When a W-for-Hf substitution (13-fold site) in Hf3TaRu2 [P4/mmm] (1 in 12) is calculated with r2SCAN meta-GGA, the density of states within about 0.4 eV of the Fermi level is 0.566 states/eV per atom.
We ran HSE12s+SOC on a 2D sheet of nickel monotelluride [R3m] (1 layer) and found that its density of states within about 0.2 eV of the Fermi level is 0.677 states/eV per atom.
When the tungsten hemiboride (1 0 1) surface [I4/mcm] (5.4 Å film) is calculated with SevenNet-0 (machine-learned potential), the surface energy is 3.50 J/m2.
We ran r2SCAN meta-GGA on the (1 0 0) surface of praseodymium chromate(V) [I4_1/amd] (3.6 Å film) and found that its electron affinity is 4.55 eV.
We ran r2SCAN+D3(BJ)-ATM on the RbAgInCl6 (1 0 0) surface [C2] (6.9 Å film) and found that its work function is 6.91 eV.
We ran r2SCAN meta-GGA on Ta5VFeIr [Pmm2] and found that its density of states within about 0.4 eV of the Fermi level is 0.618 states/eV per atom, its shear modulus (Hill average) is 117.0 GPa, its Young's modulus (Hill average) is 302.1 GPa, its energy of mixing from V6FeIr and Ta6FeIr in the Pm-3 structure is 29.00 meV/atom, its Poisson's ratio (Hill average) is 0.291 and its longitudinal speed of sound in a polycrystal is 5.045 km/s.
We ran r2SCAN+SOC on Pt2SnBi [P-6m2] and found that its density of states within about 0.2 eV of the Fermi level is 0.395 states/eV per atom and its mean Fermi velocity is 7.941 10⁵ m/s.
When a neutral Se vacancy (site 2 of 3) in Pb7S3Se3Te [Cm] (42-atom cell, from the pure elements) is calculated with r2SCAN+SOC (remark: doubtful: it includes the strain energy of another functional's geometry), the formation energy is 2.18 eV.